Simulation summary

Q: What does HSE06 hybrid DFT give for an O vacancy with added F near the interface of amorphous ZrO2 on amorphous SiO2 (0.3 Å into the amorphous ZrO2 from interface 1) (remark: one site in one model)?
A: The total spin magnetic moment (q = -1) is 0.00 μB, the nearest-neighbour distance of the F atom (F–Si), q = -1 is 1.609 Å and the IAO charge of the F atom, charge state -1 is -0.51 e.

Task: estimate the HSE06 hybrid DFT result for the complex formed by substitutional zirconium on the aluminum site and substitutional zirconium on the aluminum site (Zr_Al–Zr_Al) in α-alumina (minimum-energy configuration at every charge state) (remark: not checked against measurements).
Answer: relaxation volume ΔV_rel of the -1 charge state, Fermi energy at the valence band edge 26.3 Å3 and relaxation volume in charge state -1 with the Fermi level at the conduction band minimum 18.1 Å3